Formula; Symmetry; System; Functional; Remark; Result
NaPS₂; C2/c, monoclinic; -; GGA-PBEsol; -; enthalpy of formation -0.60 eV/atom
strontium calcium arsenide (SrCa₂As₂); P-3m1, trigonal; +2.4% (0001) biaxial strain; r²SCAN; -; calculated band gap 1.75 eV
Ti-Al compound Ti₃Al₅; P4/mmm, tetragonal; -; BEEF-vdW; -; N(E) within ~0.2 eV of E_F 0.676 states/eV per atom
Au2In3Sn; R3m; -; GGA-PBEsol; -; "ρλ figure of merit for basal-plane transport 12.42 10⁻¹⁶ Ω m²; c-axis resistivity–mean free path product 12.20 10⁻¹⁶ Ω m²; ν_H 0.369; longitudinal sound speed in the polycrystalline material 3.174 km/s; transverse sound velocity v_t of the polycrystalline aggregate 1.446 km/s; elastic Debye temperature θ_D 169.0 K"
vanadium niobium germanide (V₄NbGe₄); I4/m, tetragonal; -; HSE06; -; "N(E) within ~0.2 eV of E_F 0.479 states/eV per atom; elastic constant C11 289.2 GPa; elastic constant C12 111.3 GPa; elastic constant C13 86.59 GPa; elastic constant C33 270.5 GPa; elastic constant C44 -87.88 GPa"
LuGa2AlO6; R-3; -; HSE06; -; "volumetric mass density 6.752 g/cm³; average distance from each atom to its closest neighbor 1.938 Å; lattice parameter a 5.212 Å; c-axis length 13.72 Å; ⟨d⟩ from the Lu site to its 6 NNs 2.210 Å"
Rh2CuAl; P4/mmm; -; MS2; doubtful: it includes the strain energy of another functional's geometry; enthalpy of formation -0.53 eV/atom
AgGa2PSe2; I-4m2; -; GGA-PBEsol; -; "polycrystalline shear modulus in the Voigt-Reuss-Hill approximation 25.33 GPa; VRH-averaged elastic modulus E 67.47 GPa; elastic constant C11 109.5 GPa; elastic constant C12 31.64 GPa; elastic constant C13 55.36 GPa"